Calculated properties

r2SCAN+D3(BJ) predicts that Sc3Se2S2 (space group C2/m) has a cell volume per atom of 21 A^3/atom. r2SCAN predicts that rhombohedral Rb2LuGaCl6 (space group R-3, rhombohedral) has a highest Γ-point phonon frequency of the simulation cell of 278.2 cm^-1. r2SCAN predicts that Ba4SSe3 (space group R-3m) has a cell length a of 4.660 Å, a c of 45.67 Å, a mass per unit volume of 4.747 g/cc and an average nearest-neighbor distance of 3.287 Å. PET-OMAD-S+D3(BJ) (machine-learned potential) gives Mg2Hg3Se3Te2 (space group R3m) (+3% biaxial strain in the (0001) plane, other dimensions held) (remark: without LO-TO splitting) a highest Γ-point phonon frequency of 291 cm^-1.